First-principles data

Q: What does r2SCAN give for YCo$_{2}$GaC (space group Cmcm) (remark: metallic, and in good metals electrons carry most of the heat)?
A: The bulk over shear modulus is 1.94, the longitudinal sound speed is 5.81 km/s, the transverse sound speed is 3.21 km/s, the mean sound speed is 3.57 km/s, the Debye temperature is 445 K and the minimum lattice thermal conductivity is 1.2 W/(m K).